DFT results

Calculations on the (001) surface of DyAlO3 [Pnma] (ending in 2 O over O, from the bulk band edges) with hybrid DFT (HSE06) (remark: 4f levels left out) yield an EA of 0.14 eV.

With r2SCAN+rVV10, we obtain for a (112) slab of tetragonal SnMgAg2Se4 [#82] (terminated by 3 Se (out of 4 Se), with Ag2MgSn beneath, from the bulk band edges) an EA of 5.38 eV.